DFT results

1. CaLaZnTaO6 in Cm: SevenNet-0+D3(BJ) (machine-learned potential) lowest optical phonon frequency at Γ (imaginary shown as negative) 56.29 1/cm
2. tetragonal Pd3AuZn4 in P4/mmm, no. 123: GGA-PBEsol B0 160 GPa